DFT results

| compound | system | method | length of the shortest bond between Ge and a carboxyl O of the ligand [Å] | longest Ge–O(carboxyl) bond length [Å] | Ge–O(hydroxo) bond length [Å] | d(Ge–OH2) [Å] |
|---|---|---|---|---|---|---|
| Ge(C₃H₂O₄)(OH)₃(H₂O)⁻ (aq) | distorted octahedral, singlet, ligand bound by 2 carboxyl O; ligand, in any protonation state: malonate | B3LYP-D4/C-PCM with no outer waters | 1.937 | 1.945 | 1.834 | 2.273 |